Calculated properties

## reaction Mo(PhEt)* + O* → Mo* + cyclo[C(CH2CH3)CHCH(O)CHCHCH]* on Mo(111), PhEt: ethylbenzene
rev-vdW-DF2 results
remark: this method missed its lab check; the saddle is only one stage's, and another may be higher; DFT didn't follow the whole path; an earlier saddle may be higher
Ea relative to separately adsorbed reactants: 2.43 eV

## reaction RhCp(CO)2* + O* → Rh(cyclo[CCHCHCHCH])(CO)2* + OH* on Rh(111) precovered with 5.1 O per nm², periodic surface cell of 1.57 square nanometres
r2SCAN+rVV10//rev-vdW-DF2 results
remark: the same calculation in rev-vdW-DF2 missed its lab check on clean surfaces' barriers; the slab's lower magnetic state isn't used
Ea relative to separately adsorbed reactants: 1.67 eV

## cyclo[C(CH₂CH₂)CHCHCHCHCH]* + O* → cyclo[C(CHCH₂)CHCHCHCHCH]* + OH* on Ru(10-15)
rev-vdW-DF2 results
remark: this method missed its lab check; a lower path, on which other bonds change too, may exist
Ea relative to separately adsorbed reactants: 1.52 eV

## surface reaction HF_ads + O_ads → OH_ads + F_ads on Ir(211)
RPBE//rev-vdW-DF2 results
Ea relative to separately adsorbed reactants: 0.20 eV